{"compound": "chromium manganese fluoride (CrMnF6)", "space_group": "R-3", "system": "in the CrNiF6 lattice", "method": "HSE06", "largest local magnetic moment (spin contribution) [μ_B]": 3.715}
{"compound": "RuCo2GeSi2", "space_group": "Amm2", "method": "HSE06", "electronic DOS in a window of about ±0.2 eV centered on the Fermi energy [states/eV per atom]": 0.194, "degree of spin polarisation around EF [%]": 21.50, "largest local magnetic moment (spin contribution) [μ_B]": 1.234}